Calculated properties

Calculations on WSeTe (space group P6̄m2, #187) ((0001) plane strained biaxially by +3%, remaining dimensions unchanged) with PBE+D3(BJ) (remark: doubtful) yield a me* of 0.44 m0.
Calculations on YGaAl₂N₄ (yttrium gallium aluminum nitride) (space group Pm, #6) with GGA-PBEsol yield a me* of 0.26 m0.
Calculations on ordered Cd₀.₂Zn₀.₈S₀.₂Se₀.₈ (space group Imm2, #44) (+1.2% shear deformation between [001] and [100]) with GGA-PBEsol yield a me* of 0.10 m0.
With GGA-PBEsol, we obtain for GeSi2O6 (space group C222) a me* of 0.54 m0.
Calculations on ordered MgSn₀.₂₅Ge₀.₂₅Si₀.₅O₃ (space group P1, #1) with rSCAN yield a me* of 0.50 m0.
Calculations on Mg₇S₅Se₂ (space group I4̄m2, #119) with GGA-PBEsol yield a me* of 0.24 m0.
Calculations on GaB₄P₅ (space group Cm, #8) (+1.2% shear deformation between [001] and [010]) with GGA-PBE (remark: doubtful) yield a me* of 0.33 m0.
Calculations on ordered MgIn₀.₅Ga₁.₅O₄ (space group R3̄m, #166) (-1.6% isotropic strain within the (0001) plane) with GGA-PBEsol yield a me* of 0.28 m0.